Calculations on Nb-substituted BaZrO3 perovskite (2 Nb replacing Zr, 1 Ba vacancy, 8-f.u. cell) (lowest in energy of the arrangements tried, relaxed to σ_ij = 0, R-3m space group) with PBEsol (remark: not checked against measurements) yield a lowest zone-center optical phonon (39-atom cell, no LO-TO splitting) of 56 cm-1 and a highest zone-center optical phonon (39-atom cell, no LO-TO splitting) of 813 cm-1.